Computed values

Ba₂NiPaO₆ (Fm3̄m) by r²SCAN+U => free-carrier plasma frequency 2.34 eV, Fermi-surface rms average of vF 4.05 ×10⁵ m/s, resistivity–mean free path product (ρλ) 37.2 ×10⁻¹⁶ Ω m², transport spin polarization Pt 100 %
Rh2CuSn (P4/mmm) by r²SCAN => occupation n_4d per Rh atom 8.6, occupied Rh 4d band centre relative to EF -2.41 eV, occupation n_3d per Cu atom 9.7, occupied Cu 3d band centre relative to EF -2.25 eV, occupation n_5s per Sn atom 1.3, occupied Sn 5s band centre relative to EF -8.71 eV
SrPdAl₅ (P4/mmm) by r²SCAN => modulus of the palladium nuclear quadrupole coupling e²Qq/h 15.0 MHz, Pd NQR frequency ν_NQR (highest line) 4.49 MHz
Ba₂ScNbS₆ (R3̄m) by r²SCAN => occupation n_5p per Ba atom 6.0, normalized first moment of the occupied Ba 5p projected density of states about the VBM -12.96 eV, occupation n_3d per Sc atom 1.8, occupation n_4d per Nb atom 3.8, occupation n_3p per S atom 4.9, normalized first moment of the occupied S 3p projected density of states about the VBM -2.38 eV
LaPtIn3 (I4mm) by r²SCAN => occupation n_5d per La atom 2.0, occupied La 5d band centre relative to EF -2.15 eV, occupation n_4f per La atom 0.2, occupied La 4f band centre relative to EF -1.45 eV, occupation n_5d per Pt atom 9.0, occupied Pt 5d band centre relative to EF -3.20 eV
NiFeCrO₄ (P4₁22) by r²SCAN+U => occupation n_2p per O atom 5.1, normalized first moment of the occupied O 2p projected density of states about the VBM -3.57 eV
EuScIn₆ (P4/mmm) by r²SCAN => occupation n_5s per In atom 1.1, occupied In 5s band centre relative to EF -5.46 eV, occupation n_5p per In atom 1.9, occupied In 5p band centre relative to EF -3.11 eV
BiCr₄Se₈ (R3̄m) by r²SCAN => density of states at the Fermi level with spin-orbit coupling 0.38 per eV per atom
Ca₃Mg₄Pd₄ (Immm) by r²SCAN => CIELAB lightness L* 86, a* coordinate in CIELAB color space -1, CIELAB b* (+ yellow, − blue) 11, CIELAB chroma C* 11
C5H6N4 (P-1) by r²SCAN+rVV10 => average Bader volume per C atom 8.2 Å^3, average Bader volume per H atom 4.5 Å^3, average Bader volume per N atom 15.7 Å^3
La4P3Se (Cmmm) by r²SCAN+rVV10 => occupied Se 4p band centre relative to EF -3.99 eV
ScMg₂In₅ (I4/mmm) by r²SCAN => electric field gradient (EFG) Vzz at scandium nuclei -0.59 ×10²¹ V/m², asymmetry parameter of the electric field gradient at Sc 0.00, modulus of the scandium nuclear quadrupole coupling e²Qq/h 3.13 MHz, Sc NQR frequency ν_NQR (highest line) 0.670 MHz, electric field gradient (EFG) Vzz at magnesium nuclei 0.79 ×10²¹ V/m², asymmetry parameter of the electric field gradient at Mg 0.51
beta-lithium boron nitride by HSE06 => calculated E_gap 4.70 eV
Na₂CuHgCl₆ (P1) by r²SCAN+rVV10 shifted to the HSE06 gap => long-wavelength refractive index 1.84, high-frequency relative permittivity 3.39, real refractive index (589 nm) 1.92, Δn(λ → ∞) 0.111, refractive-index anisotropy at 589 nm 0.145, energy at which direct absorption first reaches 1 per micrometre 2.74 eV
MgGa₆Al₂ (C2/c) by r²SCAN => DOS at the Fermi level 0.28 per eV per atom
ZrCuP (I4/mmm) by r²SCAN => interband part of Im ε(ω) at a photon energy of 3 eV 13, interband part of Im ε(ω) at a photon energy of 5 eV 10